DFT results

Q: What does r²SCAN+rVV10 give for Ba2NiAs2 (C2/m)?
A: The nearest-neighbour Ni–As distance is 2.32 Å and the nearest-neighbour Ba–As distance is 3.32 Å.

Q: What does r2SCAN give for PbUO4 (Pbcm)?
A: The E_form is -2.67 eV atom⁻¹.

Q: What does r²SCAN+rVV10 give for Ce2Sb (I4/mmm)?
A: The interband ε2 at 0.5 eV is 53, the interband ε2 at 0.75 eV is 39, the interband ε2 at 1 eV is 23, the interband ε2 at 1.25 eV is 19, the interband ε2 at 1.5 eV is 15 and the interband ε2 at 2 eV is 13.

Task: estimate the r2SCAN result for Sc2PdAl3 (R-3m).
Answer: E_form -0.74 eV atom⁻¹

Q: What does r2SCAN give for Y3Pt2In3 (P-62m)?
A: The E_form is -1.00 eV atom⁻¹.

Q: What does HSE06 give for YMnCrO5 (P21/c)?
A: The calculated band gap is 1.71 eV.

Task: estimate the r²SCAN+rVV10 result for FrLiHgPo2 (Cmme).
Answer: calculated band gap 1.33 eV

Q: What does r2SCAN give for RhPt8 (I4/mmm) (remark: metallic, and in good metals electrons carry most of the heat)?
A: The ratio of bulk modulus to shear modulus is 3.20, the speed of sound (longitudinal) is 4.24 km/s, the shear-wave speed cs is 1.99 km/s, the Debye sound velocity vD is 2.24 km/s, the θD is 269 K and the κ_min is 0.74 W m-1 K-1.

Q: What does r2SCAN give for La2Pt4Zn3Ga (P-4m2)?
A: The average La Bader charge is 1.69 e, the average Pt Bader charge is -1.19 e, the average Zn Bader charge is 0.31 e and the average Ga Bader charge is 0.43 e.

Q: What does r2SCAN give for Sc5Ni (C2/m)?
A: The second-order elastic constant C44 is 38.6 GPa, the second-order elastic constant C55 is 31.6 GPa, the second-order elastic constant C66 is 36.4 GPa, the second-order elastic constant C15 is -3.3 GPa, the second-order elastic constant C25 is -7.7 GPa and the second-order elastic constant C35 is 9.3 GPa.

Q: What does HSE06 give for Ba2Ni2Si (R-3m)?
A: The calculated band gap is 0.00 eV.

Q: What does r²SCAN+rVV10 shifted to the HSE06 gap give for Rb2S2 (Immm)?
A: The zero-frequency electronic refractive index is 1.74, the ion-clamped dielectric constant is 3.02, the real part of the complex refractive index at 589 nm is 1.79, the zero-frequency electronic birefringence Δn(0) is 0.197, the birefringence value (Δn) at λ = 589 nm is 0.223 and the Abbe value is 19.

Q: What does r²SCAN shifted to the HSE06 gap give for ordered KIn0.5Ga0.5O2 (I-4)?
A: The zero-frequency electronic refractive index is 1.74, the ion-clamped dielectric constant is 3.02, the real part of the complex refractive index at 589 nm is 1.77, the zero-frequency electronic birefringence Δn(0) is 0.037, the birefringence value (Δn) at λ = 589 nm is 0.035 and the Abbe value is 26.

Q: What does r²SCAN+rVV10 give for C19H13BrO3S (P-1)?
A: The energy above the convex hull is 237 meV/atom, the cohesive energy (E_coh) is 5.24 eV atom⁻¹ and the calculated density is 1.76 g/cm3.

Q: What does r²SCAN shifted to the HSE06 gap with spin–orbit coupling give for FrI2F (P4/mmm)?
A: The ordinary-ray index of refraction at a wavelength of 589 nm is 1.73 and the RI at 589 nm (along c) is 2.84.

Task: estimate the r2SCAN result for Ni2RhZn (I4/mmm).
Answer: ωp 4.58 eV, √⟨v_F²⟩ 4.02 ×10⁵ m/s, resistivity–mean free path product (ρλ) 10.9 ×10⁻¹⁶ Ω m², minimum plasma frequency 4.04 eV, largest intraband plasma frequency 4.82 eV and product of resistivity and electron mean free path along the most favourable axis 10.3 ×10⁻¹⁶ Ω m²